{"formula": "SnWO5", "sg": "Pmn21", "xc": "GGA-PBE", "remark": "doubtful: it includes the strain energy of another functional's geometry", "formation energy per atom [eV atom⁻¹]": -1.78}
{"formula": "SrRuO3", "sg": "Imma", "xc": "GGA-PBE", "formation energy per atom [eV atom⁻¹]": -1.81}
{"formula": "A15 V3Sb", "xc": "SevenNet-l3i5 (machine-learned potential)", "formation energy per atom [eV atom⁻¹]": -0.20}
{"formula": "SbAlP2", "sg": "R3m, rhombohedral", "xc": "PET-MAD-S 1.6 (machine-learned potential)", "formation energy per atom [eV atom⁻¹]": -0.15}